{"compound": "monoclinic Cr2Rh3Pt4", "space_group": "C2/m", "method": "SevenNet-0 (machine-learned potential)", "remark": "not the ground state", "volume [Å³/atom]": 14.5}
{"compound": "Sr2NH", "space_group": "R-3m", "method": "HSE", "remark": "doubtful: it includes the strain energy of another functional's geometry", "formation energy [eV/atom]": -0.61}
{"compound": "tetragonal MgSc2Al9", "space_group": "P4/mmm", "method": "r²SCAN", "lattice constant a [Å]": 4.086, "lattice constant c [Å]": 12.31}
{"compound": "Pt3GaO8", "space_group": "R-3m", "system": "Ge substituting for Ga, 1 in 4", "method": "rVV10", "substitution energy [eV]": -0.59}
{"compound": "tetragonal LaRhAsF", "space_group": "P4/nmm", "method": "rVV10", "remark": "doubtful: the average over energy may be far from the value at the Fermi level itself, and can even change the other way", "density of states within about 0.2 eV of the Fermi level [states/eV per atom]": 0.464}
{"compound": "(101)-oriented tetragonal Fe5Co4Pd surface", "space_group": "P4/m", "system": "d_slab = 10.4 Å", "method": "r²SCAN", "remark": "doubtful", "spin polarisation near the Fermi level [%]": -52.38}
{"compound": "(100)-oriented tetragonal Na2SrCoO4 surface", "space_group": "I-4", "system": "d_slab = 11.4 Å", "method": "r2SCAN+rVV10", "largest spin moment on one atom [μB]": 2.078}
{"compound": "monoclinic Pb2CoWO6 (lead cobalt tungstate)", "space_group": "C2/m", "system": "Ga atom occupying a Co lattice site (Ga_Co), substituted fraction x = 1/4", "method": "r2SCAN+rVV10", "remark": "not the ground state; doubtful: the run may have ended in a false, metastable or unconverged electronic or spin state", "largest spin moment on one atom [μB]": 2.552}
{"compound": "Yb2Ni4SnPb", "space_group": "P4/mmm", "method": "PET-OMat-S (machine-learned potential)", "volume [Å³/atom]": 17.4}
{"compound": "tetragonal CaTiNbIr2", "space_group": "I-4m2", "system": "Hf atom occupying a Ca lattice site (Hf_Ca), substituted fraction x = 1/5", "method": "r2SCAN+SOC", "remark": "doubtful: it includes the strain energy of another functional's geometry", "substitution energy [eV]": 0.82}
{"compound": "hexagonal Mg3PtGa3Ge2", "space_group": "P-62m", "system": "As atom occupying a Ge lattice site (As_Ge), 8.33% As doping", "method": "r²SCAN", "remark": "doubtful", "density of states within about 0.4 eV of the Fermi level [states/eV per atom]": 0.185}
{"compound": "K2AuAgO4", "space_group": "Amm2", "method": "vdW-DF3-opt2", "calculated band gap [eV]": 0.82}
{"compound": "Pt2Ge", "space_group": "P31m", "system": "Ru substituting for Pt (11-fold site), 1 in 18", "method": "r²SCAN", "density of states within about 0.4 eV of the Fermi level [states/eV per atom]": 0.315}
{"compound": "Mg3HgO2S2", "space_group": "C2", "method": "r²SCAN", "mean distance from Hg to its 4 nearest neighbours [Å]": 2.446, "mean distance from Mg to its 4 nearest neighbours [Å]": 2.216}
{"compound": "PbSnO3", "space_group": "R-3c", "system": "(11-20) surface, 11.6 Å film", "method": "GGA-PBEsol", "ionization energy [eV]": 5.72}
{"compound": "(001)-oriented monoclinic CoCu2Al4 surface", "space_group": "C2/m", "system": "d_slab = 8.0 Å", "method": "HSE", "calculated band gap [eV]": 0.00}
{"compound": "trigonal SnGeSi4", "space_group": "P-3m1", "system": "neutral Si-on-Sn antisite defect (Si_Sn), 36-site supercell, all Δμ = 0 relative to the elemental phases", "method": "r²SCAN", "formation energy [eV]": -0.55}
{"compound": "monoclinic MgZn3Si4N8", "space_group": "C2", "method": "evGW0@PBEsol", "calculated band gap [eV]": 4.67}
{"compound": "tetragonal BeHg3Te4", "space_group": "I-42m", "system": "Au atom occupying a Hg lattice site (Au_Hg) (site 2 of 2), substituted fraction x = 1/12", "method": "HSE", "calculated widest gap near the Fermi level [eV]": 0.667, "calculated gap between filled and empty levels [eV]": 0.000}
{"compound": "orthorhombic ScLiHfSe4", "space_group": "Imma", "method": "r²SCAN", "volume [Å³/atom]": 24.2}
{"compound": "BiSbSe2Cl2", "space_group": "Pm", "method": "MACE-MPA-0+D3(BJ) (machine-learned potential)", "volume [Å³/atom]": 29.2}
{"compound": "Zr3S", "space_group": "I-4", "system": "(110) surface, 15.2 Å film", "method": "r2SCAN+SOC", "calculated band gap [eV]": 0.00}
{"compound": "(001)-oriented rock-salt strontium sulphide surface", "system": "d_slab = 9.0 Å", "method": "r²SCAN", "ionization energy [eV]": 4.72}
{"compound": "monoclinic Hf2TiSnTe5S3", "space_group": "Pm", "method": "vdW-DF-cx", "density of states within about 0.4 eV of the Fermi level [states/eV per atom]": 0.349}